DFT results

- HCl on CO-precovered Ir(111) (5.8 CO/nm²), 1.03 nm² cell: optB88-vdW//rev-vdW-DF2 (remark: the same calculation in rev-vdW-DF2 missed its lab check on clean surfaces; it binds differently on the clean surface) change in adsorption energy relative to the clean surface (positive = weaker binding) -0.05 eV
- MoO2F2 adsorbed on Mo(110) precovered with 23.2 B per nm², 1.12 nm² cell: rev-vdW-DF2 (remark: this method missed its lab check on clean surfaces; it may split as it lands; it binds differently on the clean surface) change in adsorption energy relative to the clean surface (positive = weaker binding) 3.68 eV
- Rh(C2H4)2Cp adsorbed on Rh(211) precovered with 15.7 H per nm², 1.78 nm² cell: rev-vdW-DF2 (remark: this method missed its lab check on clean surfaces; it binds differently on the clean surface) change in adsorption energy relative to the clean surface (positive = weaker binding) 2.13 eV
- CO₂ on CO-precovered Ru(0001) (9.8 CO/nm²), 1.02 nm² cell: optB88-vdW//rev-vdW-DF2 (remark: the same calculation in rev-vdW-DF2 missed its lab check on clean surfaces; it binds differently on the clean surface) change in adsorption energy relative to the clean surface (positive = weaker binding) -0.12 eV